{"compound": "CH3NH adsorbed on Co/Si-terminated CoSi(100)", "method": "rev-vdW-DF2", "net atoms-in-molecules (AIM) charge of the adsorbate [e]": -0.64, "adsorption-induced work function change at a coverage of one adsorbate per 1.17 nm² [eV]": -0.49, "ω_max of the adsorbate (harmonic) [cm⁻¹]": 3360}
{"compound": "bare Ru(0001)", "system": "band of the symmetric Ru-N stretch of NH2 bonded to two Ru (mixed with the skeletal bend at Ru bonded to N and 9 Ru; one mode per cell) at the reacting site after the step NH3 → NH2* + H* (NH3 dissociates at a bond to H), 1.0 nm² cell", "method": "r2SCAN+rVV10", "remark": "the product may have lower forms", "average length of the bonds undergoing the stretching vibration [Å]": 2.104, "Cartesian force constant of the bonded pair projected onto the bond axis [eV/Å²]": 7.4, "relative contribution of the named vibration to the band [%]": 67}
{"compound": "C", "space_group": "Fd3̄m", "system": "substitutional Ti dopant, charge -1, spin 1/2, about D2d symmetry, nucleus: C with 4 C at 1.49 to 1.56 Å, 2.57 Å from the atom with the most spin, mean of 8 alike", "method": "r2SCAN on HSE06 geometries", "Voronoi atomic spin population ρ [electrons]": 0.014}
{"compound": "the reaction HfBr3* → HfBr2* + Br* on Hf/N-terminated HfN(100)", "method": "RPBE//rev-vdW-DF2", "remark": "the program warned about an electronic state", "activation barrier relative to the adsorbed reactant [eV]": 0.29}
{"compound": "otherwise H-terminated Si(001)-(2×1)", "system": "reaction SiH3* + H* → SiH2* + H2(g) (elimination from an adsorbed fragment; the group's H leaves with the other site's H) at the two atoms of one dimer (Ge-SiH3 and Ge-H), lateral cell area of 2.36 nm²", "method": "r2SCAN+rVV10", "remark": "the path's product lies well above the lowest", "ΔZPE of reaction (to separated products) [eV]": -0.18}
{"compound": "wurtzite-type AlN with magnesium substituted on 25% and titanium on 25% of the cation sites", "system": "unstressed, disorder represented by a single Al₂₄Mg₁₂Ti₁₂N₄₈ quasirandom cell", "method": "PBEsol", "remark": "the same calculation in r2SCAN+rVV10 missed its lab check", "electromechanical coupling factor kt² [%]": 17.7}
{"compound": "the aqueous equilibrium [Au(H2O)2]⁺ + C2O4²⁻ ⇌ [Au(C2O4)(H2O)]⁻ + H2O", "system": "ligand, in any protonation state: oxalate", "method": "ωB97M-V/SMD//B3LYP-D4 with 12 explicit outer waters plus a DLPNO-CCSD(T) correction found without them", "remark": "the same calculation in ωB97M-V/SMD missed its lab check; the method's mean absolute error on like measurements is 2.3 log units", "log K for binding at 25 °C": 6.3}
{"compound": "amorphous SiO₂ with 4.1×10¹⁴ OH/cm²", "system": "reaction C6H15OSi* + H* → C6H16OSi at a full inhibitor layer of (tert-butyl)(dimethylamino)dimethylsilane (bound by SiMe2(tBu)(NMe2) + H* → SiC6H15* + C2H7N; 2.1 per nm²), slab cell with a surface area of 1.45 nm²", "method": "HSE06-D3(BJ)//r2SCAN+rVV10", "remark": "r2SCAN+rVV10 missed its lab check on layers' densities and losses; one patch of a glass that a learned potential made; the products lie above the transition state; the slab has a lower form", "barrier height [eV]": 1.42}
{"compound": "Sn-doped 4H-SiC (P6₃mc, 1.0×10²¹ cm⁻³, 2.08% of Si sites substituted)", "system": "periodic neutral impurity centers of 3m symmetry, hexagonal site with a first shell of 4 C, pristine r2SCAN lattice vectors, non-SOC calculation", "method": "LAK on r2SCAN geometries", "remark": "not checked against measurements; another form is close in energy, and other methods may prefer it", "zone-folding-corrected conduction-band group velocity relative to the undoped band's, at the Fermi level that one electron per dopant would give": 1, "spectral weight of the unfolded conduction band at the level corresponding to one electron per dopant [%]": 98, "Sn contribution to the conduction band at the energy reached by filling it with one electron per dopant [%]": 1.4, "projected weight of the undoped conduction band on the atom to be replaced, at the level one electron per dopant would reach [%]": 1.6}
{"compound": "gas-phase NH₃⁺ formation via e⁻ + BH(NH₃) → BH + NH₃⁺ + 2e⁻", "method": "ωB97M-V//ωB97X-D3(BJ)", "remark": "not checked against measurements; a ground state's spin is unsure", "0 K thermochemical limit for the reaction [eV]": 10.79}
{"compound": "CH₃C(O)CHC(O)CH₂O* → CH₃C(O)CHC(O)CHO* + H* on Cu(111)", "method": "rev-vdW-DF2", "transition-state C–H bond length for the bond being broken [Å]": 1.57, "magnitude of the TS imaginary frequency with the slab atoms held fixed [cm⁻¹]": 823, "net Bader charge on the adsorbate in the activated complex [e]": -1.29, "ΔE_ZPE‡ for the forward reaction [eV]": -0.20}
{"compound": "AlAs", "space_group": "F4̄3m", "system": "slip by 1/2[11̄0] on the (111) plane, shuffle set, 2% biaxial compressive strain in the slip plane", "method": "HSE06 on r2SCAN geometries", "remark": "not checked against measurements", "unstable stacking fault energy γ_usf with relaxation only normal to the slip plane [mJ/m²]": 1162}
{"compound": "AlCl₂(H₂O)-AsH₂ in water", "system": "initial state, bond at the dash not yet attacked", "method": "ωB97M-V/SMD//B3LYP-D4", "Al-As Wiberg bond order (bond to the leaving group)": 0.90, "partial charge on the central Al from IAO population analysis [e]": 0.99, "IAO-derived partial atomic charge on the As being displaced [e]": -0.24, "HOMO level [eV]": -8.731, "LUMO level (possibly a diffuse orbital) [eV]": 0.503}
{"compound": "free-standing (011) slab of polar orthorhombic (Pca21) HfO₂ with 12 cation layers", "system": "polar along c, both faces bare", "method": "r2SCAN+rVV10", "remark": "not checked against measurements; it may have no barrier to the lower form; only metastable", "mean cation–O bond length for 2-coordinate O on the positively polarized surface [Å]": 2.01, "average q_Bader of O bound to 2 cations (P+ face) [e]": -1.30, "mean cation–O bond length for 3-coordinate O on the positively polarized surface [Å]": 2.12, "average q_Bader of O bound to 3 cations (P+ face) [e]": -1.31}
{"compound": "free-standing monolayer 2H-WS₂ with a vacancy on the W site and an adjacent adsorbed H atom", "method": "rev-vdW-DF2", "remark": "not checked against measurements", "formation energy when neutral (from H2 gas and bcc W) [eV]": 6.11}
{"compound": "the gas-phase reaction ZnMe2(C2H4) → ZnMe2 + C2H4", "method": "PBE0-D3(BJ)", "remark": "a ligand is only loosely held", "Zn-C bond length to the leaving ligand in the reactant [Å]": 3.221, "Wiberg-Mayer bond order to the leaving group (total)": 0.00, "total Bader charge of the departing ligand in the reactant complex [e]": 0.02, "De to unrelaxed fragments [kJ mol⁻¹]": 14}
{"compound": "monoclinic (P21/c) Hf0.5Zr0.5O2 with N on 1.56% of the anion sites and F on 1.56% of the anion sites", "system": "unstressed, disorder represented by a single Hf₁₆Zr₁₆O₆₂NF quasirandom cell", "method": "HSE06", "remark": "not checked against measurements", "minimum pseudocubic lattice parameter [Å]": 5.146, "intermediate edge length of the pseudocubic cell [Å]": 5.186, "longest pseudocubic lattice constant [Å]": 5.316}
{"compound": "single Ru atom adsorbed on the pristine β-Mo₂N(001) surface", "system": "unreacted adsorbed state", "method": "RPBE", "remark": "the same calculation in r2SCAN+rVV10 missed its lab check; rests on an intact structure that is metastable against reacting with the surface", "adatom binding energy Eb, free-atom reference (positive = bound) [eV]": 4.50}
{"compound": "the gas-phase reaction SnEt4 → SnEt3 + Et", "method": "a collision-limit estimate on ωB97M-V//PBE0-D3(BJ)", "remark": "not checked against measurements", "log10 of the upper-bound first-order rate constant (s⁻¹) in the high-pressure limit at 200 °C": -9.7, "log10 of the upper-bound first-order rate constant (s⁻¹) in the high-pressure limit at 300 °C": -4.4, "log10 of the upper-bound first-order rate constant (s⁻¹) in the high-pressure limit at 400 °C": -0.7}
{"compound": "the aqueous cleavage of the Ge-H bond of Ge(SiH3)(OH)2-H (a cluster model of SiGe) by HF2⁻", "system": "3 further explicit waters, etchant at 1 mol/L, associative path", "method": "r2SCAN-D4/SMD//B3LYP-D4", "remark": "this method missed its lab check", "G_rel of the reactant complex (RC) at 25 °C, with the infinitely separated reactants set to zero [kJ mol⁻¹]": 9.6, "free energy of TS1 (Ge–F formation with H transfer) relative to the isolated reactants at 25 °C [kJ mol⁻¹]": 39.3, "ΔGIM relative to the sum of the isolated reactants (adduct intermediate, T = 25 °C) [kJ mol⁻¹]": 30.4, "Gibbs free energy ΔG at 25 °C of the second transition state, in which the Ge–H bond breaks and hydrogen is transferred, referenced to infinitely separated reactants [kJ mol⁻¹]": 86.2, "Gibbs free energy of the product complex relative to the separated reactants at 25 °C [kJ mol⁻¹]": -28.2}
{"compound": "regular network Ga-O bond near the interface of a-InGaZnO₄ with an a-HfO₂ overlayer", "system": "1.4 Å into the amorphous InGaZnO4 from interface 2, total charge 0, reaction: among the atoms of Ga-O + H2, a step that breaks Ga-O and H-H and forms Ga-O, In-H, Zn-O and O-H", "method": "r²SCAN", "remark": "one path at one site in one model; not checked against measurements", "energy change of the reaction (products minus reactants) [eV]": -0.11}
{"compound": "amorphous InGaZnO_x (In/Ga/Zn molar ratio 5/1/3)", "system": "Zn atom (bonded to 4 O; 2.76 Å from the defect) at interstitial H (charge -1; as H on metal; nearest metals In at 1.8 Å, Zn at 1.9 Å, In at 2.7 Å, Zn at 2.8 Å and Zn at 3.6 Å)", "method": "LAK on r2SCAN geometries", "remark": "such values missed their lab check; a learned potential made the glass; usually not the lowest form at this charge; the sign means little, as η is near 1", "nuclear quadrupole coupling constant C_Q of ⁶⁷Zn [MHz]": -26.0}
{"compound": "wurtzite Al₀.₆₇Sc₀.₃₃N with 18.8% Mg on the cation sublattice compensated by V_N on 6.25% of N sites", "system": "σ = 0, monodomain, single SQS configuration, Al₂₃Sc₁₆Mg₉N₄₅", "method": "HSE06", "remark": "not checked against measurements", "elastic stiffness coefficient c11 (Voigt notation) [GPa]": 240, "elastic stiffness coefficient c12 (Voigt notation) [GPa]": 124, "elastic stiffness coefficient c13 (Voigt notation) [GPa]": 103, "elastic stiffness coefficient c33 (Voigt notation) [GPa]": 111, "elastic stiffness coefficient c44 (Voigt notation) [GPa]": 88}
{"compound": "gas-phase dissociative ionization e⁻ + SiCl2(OMe2) → SiCl(OMe2)⁺ + Cl + 2 e⁻", "method": "B2GP-PLYP-D3(BJ)//ωB97X-D3(BJ)", "remark": "not checked against measurements", "0 K thermochemical limit for the reaction [eV]": 10.17}
{"compound": "a free-standing (001) film of 6 cation layers cut from polar orthorhombic (Pca21) ZrO2", "system": "polar axis c, with 3 H2O taken up on each face per 27 Å² cell, faces named by its polarization as cut", "method": "HSE06 on r2SCAN+rVV10 geometries", "remark": "not checked against measurements; the film left that phase as it relaxed, and what it became depends on the search; some molecules are loosely bound and turn easily; sensitive to the arrangement of H; the k-mesh can miss a band edge", "IE (positive polar face) [eV]": 6.78, "ionization energy of the negative polar surface [eV]": 5.93, "depth of the conduction band minimum below the vacuum level of the positive polar face [eV]": 1.67, "P− surface electron affinity [eV]": 0.82, "theoretical energy gap (counting any surface states) [eV]": 5.1}
{"compound": "Sr-doped polar orthorhombic ZrO₂ (Pca2₁) with Sr on 3.12% of cation sites and charge-compensating vacancies on 1.56% of O sites", "system": "(111) film, 0% biaxial strain, one Zr₃₁SrO₆₃ SQS", "method": "r2SCAN+rVV10", "⟨Z*⟩ of Sr [e]": 2.65, "⟨Z*⟩ of Zr [e]": 5.35, "⟨Z*⟩ of O [e]": -2.67}
{"compound": "reactant complex of the gas-phase abstraction Ni(tmeda)Cl2 + H → Ni(CH3N(CH2)CH2CH2N(CH3)CH3)Cl2 + H2", "system": "doublet; tmeda: tetramethylethylenediamine", "method": "ωB97X-D3(BJ)", "S − ΣS(free reactants) at 298 K, 1 bar [J/(mol K)]": -115.8, "r_Ni–H (extra reactant–reactant bond) [Å]": 1.41, "bond order (Mayer) of the additional Ni···H bonding interaction between the reactants": 0.80, "Hirshfeld fragment charge (first reactant) [e]": -0.02, "sum of atomic spin populations over the first reactant": 1.10}
{"compound": "β-Si3N4(0001) with 6.0 NH2 and 6.0 NH per nm²", "system": "band of the antisymmetric N-H stretch of weakly hydrogen-bonded NH2 bonded to Si (9 modes per cell), 1.5 nm² cell", "method": "PBEsol", "remark": "not checked against measurements; rough, from few k-points", "IIR per cell (in-plane, x + y) [km/mol]": 310}
{"compound": "ZnGaInO₄", "space_group": "P2/m", "system": "substitutional F impurity at the O site paired with a substitutional Li impurity at the Zn site, Ga and Zn ordered in rows, charge 0, on the O site with 1 Zn at 1.98 Å and 3 In at 2.15 to 2.17 Å, atom: F with 1 Li at 2.10 Å and 3 In at 2.27 to 2.29 Å, part of the defect", "method": "r2SCAN ΔSCF", "remark": "such values missed their lab check, which had only other elements", "F 1s BE shift referenced to the fluorine-on-oxygen defect with charge +1 [eV]": -0.56, "F 1s BE shift due to initial-state effects, relative to the F-on-O defect at q = +1 [eV]": -0.65, "final-state contribution to the F 1s core-level shift relative to F on the O site in charge state +1 [eV]": 0.09}
{"compound": "bare W(110)", "system": "reaction HfCp2Me2 → Hf(C5H5)2Me* + Me* (HfCp2Me2 = bis(cyclopentadienyl)dimethylhafnium) at a full inhibitor layer of pyridine (bound by pyridine → C5H4N* + ½ H2; 4.7 per nm²), 1.48 nm² cell", "method": "r2SCAN+rVV10", "remark": "not checked against measurements; a higher saddle may lie on the way; the reference layer relaxed to a lower form", "apparent activation energy relative to the separated reactants [eV]": 2.73, "energy barrier with respect to the adsorbed state [eV]": 3.42, "ΔE‡ shift of the TS level by the inhibitor (inhibited − uninhibited, best site on each) [eV]": 5.14}
{"compound": "rutile-structured TiO₂ with 1 aluminum substituted for titanium and 1 interstitially incorporated hydrogen per 8 formula units", "system": "most stable configuration found, (110)-oriented film, +2% in-plane biaxial strain, P1 symmetry", "method": "LDA", "remark": "not checked against measurements", "strain energy E_strain relative to the zero-stress cell [meV per formula unit]": 35.4, "average in-plane stress (tensile positive) [GPa]": 8.5}
{"compound": "self-trapped holes (a peroxide at charge +2) in amorphous In-Ga-Zn oxide (In:Ga:Zn = 10:1:1)", "system": "on atoms within a few Å of an O site at the top of the valence band, originally bonded to Zn at 1.87 Å, In at 2.05 Å, In at 2.32 Å, Fermi level at the conduction band minimum, against the perfect film", "method": "r²SCAN", "remark": "a learned potential made the glass; not checked against measurements, and a related check on crystals missed; one site in one model", "E_form, charge state +2 [eV]": 1.98}